Computed values

Q: What does GW (G₀W₀@PBE) give for B1 PbS (+2.25% biaxial strain in the (001) plane)?
A: The computed smallest direct gap is 0.911 eV.
In the lab, unstrained PbS (rocksalt, Fm-3m) shows a smallest direct gap of 0.41 eV (300 K).

Task: estimate the LDA result for PtZnSb3 (space group I4mm).
Answer: density of states within about 0.2 eV of the Fermi level 0.518 states/eV per atom

Task: estimate the CHGNet 0.3.0 (machine-learned potential) result for ordered In0.75Al0.25P (space group Cm, No. 8) (-2.4% uniaxial strain along [001]).
Answer: energy relative to the unstrained cell 1.334 meV/atom and uniaxial stress, positive in tension -0.754 GPa

Task: estimate the LDA result for ordered NaAuTe0.5Se0.5 (space group P4mm, No. 99).
Answer: formation energy -0.4 eV/atom

Q: What does PET-OMat-S+D3(BJ) (machine-learned potential) give for α-GaN (+1.5% biaxial strain in the (0001) plane, other dimensions held)?
A: The energy relative to the unstrained cell is 7.178 meV/atom and the mean in-plane stress, positive in tension is 6.479 GPa.

Task: estimate the GFN1-xTB (tight binding) result for Ti4WC5 (space group R-3m, No. 166) (+1.6% biaxial strain in the (0001) plane).
Answer: energy relative to the unstrained cell 7.237 meV/atom and mean in-plane stress, positive in tension 7.411 GPa

Task: estimate the PBEsol result for BaPbZr2O6 (space group Amm2, No. 38) (-3% biaxial strain in the (100) plane, other dimensions held).
Answer: energy relative to the unstrained cell 34.05 meV/atom and mean in-plane stress, positive in tension -13.18 GPa

Q: What does PET-OMAD-S (machine-learned potential) give for TiPt3Si4 (space group Pm, No. 6) (remark: without LO-TO splitting)?
A: The highest zone-center phonon frequency is 405 cm-1.

Task: estimate the PBEsol result for rhombohedral LaAlO3 (space group R-3c, No. 167) (+2% biaxial strain in the (11-20) plane).
Answer: strain normal to the (11-20) plane -1.351 %

Q: What does PBE give for ordered Ba0.25Sr0.25Ca0.5TiO3 (space group I4/mmm, No. 139) (+3% biaxial strain in the (001) plane, other dimensions held)?
A: The computed smallest direct gap is 1.756 eV.

Q: What does LAK give for ordered Si0.5Ge2.5N4 (space group I-4, No. 82) (+1.5% biaxial strain in the (001) plane)?
A: The mean electron effective mass is 0.26 m_e.

Task: estimate the PBEsol+U result for MgCdZn2S4 (space group P3m1).
Answer: hole mass (harmonic mean over directions) 0.559 m_e